DFT results

Calculations on tetragonal Y₆CrGe (P4̄, tetragonal) with DFT (r2SCAN) yield a largest atomic magnetic moment of 4.09 μ_B, a net magnetization of 0.00 T, a magnitude of the spin polarisation P at the Fermi energy of 0.00 % and an energy advantage of parallel spin alignment over the best alternative arrangement of -44 meV per magnetic atom.
Calculations on trigonal Cd(OH)Cl (P3m1, trigonal) with r2SCAN+rVV10 yield a bulk modulus B_0 of 46 GPa.